Simulation summary

Calculations on Hf5C2N3 (space group C2/m) (-4.5% biaxial strain in the (001) plane) with MACE-MPA-0 (machine-learned potential) yield a strain-induced change in total energy of 102.0 meV per atom and an avg. in-plane stress (+ = tension) of -33.28 GPa. With rev-vdW-DF2, we obtain for O5 Pd1 Se2 (space group C2/c) (-2% isotropic strain within the (010) plane) a strain-induced change in total energy of 2.367 meV per atom and an avg. in-plane stress (+ = tension) of -1.094 GPa. With Stillinger-Weber (force field), we obtain for ordered HgSe0.4Te0.6 (space group R3m) (+3% isotropic strain within the (001) plane) a strain-induced change in total energy of 12.62 meV per atom and an avg. in-plane stress (+ = tension) of 2.105 GPa. Calculations on rock-salt LiCl (space group Fm-3m) (+0.8% [001] uniaxial strain) with PBEsol yield a strain-induced change in total energy of 0.124 meV per atom and an axial stress under uniaxial loading (tensile positive) of 0.415 GPa.